DFT results

AlBrFI (No. 160) / r²SCAN+rVV10 (remark: doubtful: it includes the strain energy of another functional's geometry) / E_form -1.44 eV/atom
Al6AsP3Sb2 (No. 1) / PBEsol+D3 (remark: doubtful: it includes the strain energy of another functional's geometry) / E_form -0.36 eV/atom
ZnHg4SSeTe3 (Cm) / DFT-r2SCAN / E_form -0.29 eV/atom
cesium sodium iodide (CsNaI2) (No. 129) / PET-MAD-S 1.6 (machine-learned potential) / E_form -1.71 eV/atom
Ni2AuZn3 (P4/mmm) / DFT-r2SCAN / E_form -0.22 eV/atom
Ag2FeS4Si (No. 42) / TM (remark: doubtful: it includes the strain energy of another functional's geometry) / E_form -0.31 eV/atom
Ag2SiSTe2 (Cmc21) / SCAN+rVV10 (remark: doubtful: it includes the strain energy of another functional's geometry) / E_form -0.14 eV/atom
ZrCo2P2 (I4/mmm) / DFT (LDA) (remark: doubtful: it includes the strain energy of another functional's geometry) / E_form -1.03 eV/atom
sodium gold titanium telluride (NaAu3TiTe4) (No. 215) / AM05+SOC (remark: doubtful: it includes the strain energy of another functional's geometry) / E_form -0.38 eV/atom
AgCu2Pt (I-4m2) / DFT (LDA) / E_form 0.00 eV/atom
hafnium platinum sulfide (HfPt3S8) (No. 164) / rev-vdW-DF2 / E_form -0.85 eV/atom
lanthanum platinum copper germanide (La2PtCuGe2) (No. 187) / LAK / E_form -0.96 eV/atom
intermetallic Nb2Pd (No. 140) / DFT-PBEsol / E_form -0.09 eV/atom
intermetallic TaCu3 (No. 123) / SG4 / E_form 0.09 eV/atom
AlAs2B (No. 31) / AM05 / E_form -0.02 eV/atom
InCoCu2Sn8 (I4/mmm) / DFT-r2SCAN / E_form 0.15 eV/atom
CsRbK2Zn2O4 (Amm2) / DFT-r2SCAN / E_form -1.40 eV/atom
Sr2Mn2OSe2F2 (I4/mmm) / DFT (LDA) (remark: doubtful: it includes the strain energy of another functional's geometry) / E_form -2.17 eV/atom
hafnium tin platinum selenide (HfSnPtSe6) (No. 8) / HSE06+D3(BJ) / E_form -0.78 eV/atom
S5Se5V4Zr (No. 156) / r²SCAN+D3(BJ) / E_form -1.07 eV/atom
titanium zinc carbide (Ti3ZnC) (No. 221) / PET-OMat-S (machine-learned potential) / E_form -0.53 eV/atom
strontium indium oxide (Sr3InO) (No. 221) / BEEF-vdW / E_form -1.34 eV/atom
intermetallic Au5AgZn (No. 123) / DFT-HSE06 (remark: doubtful: it includes the strain energy of another functional's geometry) / E_form -0.06 eV/atom
beryllium zinc selenide (BeZnSe2) (No. 166) / SG4 / E_form -0.35 eV/atom
intermetallic Sr2Ag3In (No. 8) / PET-MAD-S 1.6 (machine-learned potential) / E_form -0.36 eV/atom
AsB2N (No. 31) / RPA@r²SCAN / E_form 0.00 eV/atom
intermetallic La4Ga2Al (No. 166) / DFT-HSE06 / E_form -0.44 eV/atom
cesium sodium magnesium phosphide (CsNaMg2P2) (No. 99) / PET-OMat-S (machine-learned potential) / E_form -0.60 eV/atom
intermetallic Zn2In (No. 63) / DFT (LDA) / E_form 0.12 eV/atom
LaPtCuGa (R3m) / DFT-HSE06 / E_form -0.79 eV/atom
potassium calcium tin sulfide (K2CaSn2S4) (No. 12) / optB88-vdW (remark: doubtful: it includes the strain energy of another functional's geometry) / E_form -1.27 eV/atom
intermetallic LuScTiCo3 (No. 12) / vdW-DF (remark: doubtful: it includes the strain energy of another functional's geometry) / E_form -0.31 eV/atom